Calculated properties

When Ga2Sb4N3As3 [Pmm2] is calculated with PBEsol, the DOS within ~0.4 eV of EF is 0.253 states/eV per atom.